At the DFT (PBEsol) level, a single iridium adatom on iridium (111) with tungsten on a quarter of the top-layer lattice sites (remark: not checked against measurements; the added element's arrangement is assumed) shows a hopping barrier along the easiest diffusion direction of 1.038 eV.
According to rev-vdW-DF2, a single W adatom on bare AlN(10-10) (remark: the same calculation in r2SCAN+rVV10 missed its lab check on barriers; assumes that the spin changes freely along the path) has a hopping barrier along the easiest diffusion direction of 0.542 eV.
At the RPBE level, one Mo atom adsorbed on W(110) containing 25 at.% Mo in the topmost layer (remark: not checked against measurements; the added element's arrangement is assumed) shows a hopping barrier along the easiest diffusion direction of 0.767 eV.
At the r²SCAN+rVV10 level, an isolated Mo adatom on Ta(110) whose top layer contains Bi at a fraction of 1/4 (remark: not checked against measurements; the adatom is metastable, as it's lower once it enters or rearranges the surface; it may sink or react before it hops; a lower route may have been missed; the adatom is partly embedded, or the surface buckles under it; the added element's arrangement is assumed) shows a hopping barrier along the easiest diffusion direction of 1.094 eV and an E_a for exchange with a surface atom of 0.331 eV.
According to r²SCAN+rVV10, an individual B atom on the (111) surface of Cu (remark: this method missed its lab check on barriers) has a hopping barrier along the easiest diffusion direction of 0.053 eV.
At the RPBE level, an isolated Cu adatom on Co(0001) whose top layer contains Pb at a fraction of 1/4 (remark: not checked against measurements; the added element's arrangement is assumed) shows a hopping barrier along the easiest diffusion direction of 0.463 eV and an E_a for exchange with a surface atom of 0.884 eV.
According to DFT (PBEsol), a single Ag adatom on 1 ML pseudomorphic Ag/Ru(0001) (remark: not checked against measurements; the added element's arrangement is assumed) has a hopping barrier along the easiest diffusion direction of 0.050 eV.
At the RPBE level, a single Ru adatom on two layers of pseudomorphic Pd on Mo(110) (remark: not checked against measurements; the adatom is metastable, as it's lower once it enters or rearranges the surface; the adatom is partly embedded, or the surface buckles under it; probably depends on the cell's size; the added element's arrangement is assumed) shows a hopping barrier along the easiest diffusion direction of 0.688 eV and an E_a for exchange with a surface atom of 0.698 eV.
At the r²SCAN+rVV10 level, one Ti adatom on a bare (001)-oriented surface of the tetragonal W₂N polymorph with the β-Mo₂N crystal structure (remark: this method missed its lab check on barriers; the adatom is metastable, as it's lower once it enters or rearranges the surface; the slab's magnetism may be an artefact; the surface is metastable, as it has a lower form) shows a hopping barrier along the easiest diffusion direction of 0.973 eV.
According to rev-vdW-DF2, an adsorbed Ru monomer on clean NiSi(010) (Miller indices referred to the Pnma cell with shortest edge b) (remark: the same calculation in r2SCAN+rVV10 missed its lab check on barriers; probably depends on the cell's size; the thin slab distorts; the surface is metastable, as it has a lower form) has a hopping barrier along the easiest diffusion direction of 1.893 eV and a second-lowest directional hopping barrier for surface diffusion of 3.364 eV.
At the r²SCAN+rVV10 level, a Mo adatom on bare RuAl(110) (remark: this method missed its lab check on barriers; the slab's magnetism may be an artefact) shows a hopping barrier along the easiest diffusion direction of 1.309 eV.
At the HSE06//r²SCAN+rVV10 level, a single As adatom on bare InAs(110) (remark: the same calculation in r2SCAN+rVV10 missed its lab check on barriers; probably depends on the cell's size) shows a hopping barrier along the easiest diffusion direction of 1.031 eV.
At the r²SCAN+rVV10 level, an individual Ag atom on the (111) surface of Pt (remark: this method missed its lab check on barriers; the program warned about an electronic state) shows a hopping barrier along the easiest diffusion direction of 0.126 eV.
At the r²SCAN+rVV10 level, a single Mo adatom on Rh(111) under 3% of biaxial tension (remark: not checked against measurements; the slab's magnetism may be an artefact) shows a hopping barrier along the easiest diffusion direction of 0.473 eV.
According to DFT (PBEsol), an individual Al atom on the (111) surface of Au (remark: the same calculation in r2SCAN+rVV10 missed its lab check on barriers) has a hopping barrier along the easiest diffusion direction of 0.092 eV and an E_a for exchange with a surface atom of 0.322 eV.
According to RPBE, a Hf adatom on bare TiN(100) (remark: the same calculation in r2SCAN+rVV10 missed its lab check on barriers; the program warned about an electronic state) has a hopping barrier along the easiest diffusion direction of 0.216 eV.
At the HSE06//r²SCAN+rVV10 level, an O adatom on bare GaN(101̄0) (remark: the same calculation in r2SCAN+rVV10 missed its lab check on barriers) shows a hopping barrier along the easiest diffusion direction of 1.241 eV and a second-lowest directional hopping barrier for surface diffusion of 1.251 eV.
At the DFT (PBEsol) level, a single Zr atom adsorbed on Zr(0001) (remark: the same calculation in r2SCAN+rVV10 missed its lab check on barriers) shows a hopping barrier along the easiest diffusion direction of 0.066 eV.
At the rev-vdW-DF2 level, a single W adatom on monolayer MoSe2 (remark: the same calculation in r2SCAN+rVV10 missed its lab check on barriers; the adatom is metastable, as it's lower once it enters or rearranges the surface; it may sink or react before it hops) shows a hopping barrier along the easiest diffusion direction of 0.479 eV.
According to r²SCAN+rVV10, a single Si adatom on Ti(0001) (remark: this method missed its lab check on barriers) has a hopping barrier along the easiest diffusion direction of 0.040 eV and an E_a for exchange with a surface atom of 1.081 eV.
According to rev-vdW-DF2, a single Ta adatom on bare θ-TaN(0001), ending in Ta (remark: the same calculation in r2SCAN+rVV10 missed its lab check on barriers) has a hopping barrier along the easiest diffusion direction of 0.198 eV.